Calculated properties

InPd$_{2}$ [Pnma], (001) surface, 16.5 Å film
functional: HSE06
work function: 4.36 eV

Fe2Pt2Pd5 [C2/m], (001) surface, 7.8 Å film
functional: HISS
remark: doubtful
work function: 4.22 eV

TiPo [P6$_{3}$/mmc], (10$\bar{1}$0) surface, 12.9 Å film
functional: LDA
work function: 3.93 eV

Ga$_{2}$Pt$_{2}$Ca [I4/mmm], (100) surface, 4.1 Å film
functional: r²SCAN+rVV10
work function: 3.77 eV